orthorhombic Mn5 Ru1 [Cmmm] by SevenNet-0 (machine-learned potential) (remark: doubtful: it relaxed to a cell whose proportions differ from the given one's by over 8%) => volume 11.2 Å^3/atom
rhombohedral Al3 As3 In2 P2 [R3m], -1% biaxial strain in the (0001) plane by PBEsol => volume 23.5 Å^3/atom
Lu6In2O [Fm-3m] by r²SCAN => volume 23.1 Å^3/atom
monoclinic I1 La1 N2 Th1 [P21/m], at 1 GPa by HISS+SOC => volume 25.4 Å^3/atom
tetragonal Ca1 Cu2 Si2 Sr1 [P4mm] by r²SCAN => volume 20.5 Å^3/atom
trigonal Mo3 S6 Te2 Ti1 [P3m1] by r2SCAN+D3(BJ) => volume 19.9 Å^3/atom
tetragonal Al1 Fe2 Ge1 [P4/mmm] by r²SCAN => volume 11.4 Å^3/atom
Rb2Sr2AsSb [P4mm] by PBEsol+D3(BJ) => volume 38.7 Å^3/atom